Computed values

2L-Mg3Si2O5(OH)4 (SG 185)
functional: r²SCAN+rVV10
vertical separation Δz from the lower layer's top atom to the upper layer's bottom atom: 2.116 Å